First-principles data

NdPdBi2(112) surface (P4/nmm, No. 129) | r²SCAN+rVV10 | WF: 4.1 eV
Pd6Ag2S(311) surface (Fm-3m, No. 225) | DFT (r2SCAN) | WF: 4.8 eV
Heusler Pd2ZrAl (Fm-3m), (331) surface | DFT (r2SCAN) | WF: 4.2 eV
CsCl-type ScAu(211) surface | r²SCAN+rVV10 | WF: 3.6 eV